Computed values

NH2 adsorbed on bare ZrN(100), coverage 0.73 per nm², intact; rev-vdW-DF2 (remark: the program warned about an electronic state); shortest bond from adsorbate N to surface Zr: 2.38 Å